Task: estimate the r²SCAN+SOC result for the (101̄0) facet of In₃Pt₂Ca₃ [P6̄2m] (6.4 Å thick film).
Answer: calculated band gap 0.00 eV

Q: What does PBEsol give for a neutral vacant chlorine site in AgFr₂SbCl₆ [Fm3̄m] (30-atom supercell)?
A: The net spin moment of the cell is 1 μB and the largest spin moment on one atom is 0.330 μB.

Q: What does r²SCAN give for substitutional yttrium on the strontium site in SrBa₂B₂O₆ [R3̄m] (1/4 substitution) (remark: doubtful)?
A: The net spin moment of the cell is 0.411 μB and the largest spin moment on one atom is 0.016 μB.

Task: estimate the PBEsol result for InSnBi [F-43m].
Answer: elastic constant C11 34.11 GPa, elastic constant C12 42.33 GPa and elastic constant C44 -0.99 GPa

Q: What does PET-MAD-S 1.6 (machine-learned potential) give for Sn₄Au₅Cu [I4] (remark: without LO-TO splitting)?
A: The highest zone-center phonon is 174 cm-1.

Task: estimate the r²SCAN+D3(BJ)-ATM+SOC result for MoW₄Ta [P3̄m1].
Answer: calculated band gap 0.00 eV

Task: estimate the vdW-DF-C09 result for substitutional gallium on the zinc site in MnZn₂AgS₄ [I4̄2m] (1/8 substitution) (remark: doubtful: it includes the strain energy of another functional's geometry).
Answer: substitution energy -0.30 eV

Task: estimate the r²SCAN result for the (100) facet of Ca₄Sr₈Ba [I4/m] (14.8 Å thick film).
Answer: surface energy 0.46 J/m2

Task: estimate the vdW-DF3-opt1 result for a (101̄1) slab of ZrB₂ (~13 Å thick, outermost Zr replaced by Ta).
Answer: work function 4.74 eV

Q: What does HSE06 give for the (110) facet of FeNaCs₂Cl₆ double perovskite [Fm3̄m] (10.9 Å thick film)?
A: The surface energy is 0.20 J/m2.

Q: What does r²SCAN+SOC give for a neutral vacant strontium site in Nb₄Sr₃O₁₂ [Im3̄] (38-atom simulation cell, with respect to the elemental phases) (remark: doubtful: it includes the strain energy of another functional's geometry)?
A: The formation energy is 3.82 eV.

Task: estimate the PET-MAD-S 1.6 (machine-learned potential) result for Cd₂Zn₂Fr₄Sb₃As [Imm2].
Answer: volume 38.7 Å³/atom